First-principles data

1. a 3-atom Bi cluster on hydroxylated α-Al2O3(0001), with 15.3 bridging OH per nm², lowest form found, unreacted with the surface: DFT (PBEsol) (remark: the same calculation in r2SCAN+rVV10 missed its lab check; the flat form isn't level) −E_form per atom of the adsorbed cluster, relative to isolated adatoms (positive = stable) 1.63 eV, single-atom removal energy, referenced to an isolated adatom on the surface 2.29 eV, average binding energy per atom of the supported cluster, free-atom reference (positive = bound) 2.08 eV